Computed values

At the r2SCAN+rVV10//rev-vdW-DF2 level, the loss of one H atom from adsorbed BH<sub>3</sub> to the Mo(110) surface, leaving BH<sub>2</sub>* and H*, at a chlorine precoverage of 5.3 atoms per nm² (1.12 nm² cell) (remark: the same calculation in rev-vdW-DF2 missed its lab check on clean surfaces' barriers; the layer rearranges into a higher form than its reference, and a lower one may exist) shows an E<sub>a</sub> of the reverse step, with the products adsorbed apart as the reference of 0.63 eV.